Computed values

r2SCAN+rVV10 predicts that PbBrF in P4/nmm has a density of 7.74 g/cm³, an energy above competing phases of -44 meV/atom and a cohesive energy of 3.71 eV/atom. DFT-HSE06 gives beta-tricalcium dinitride a calculated least direct gap of 1.82 eV. In the lab, Ca3N2 (α, anti-bixbyite, Ia-3) shows a band gap of 1.55 eV.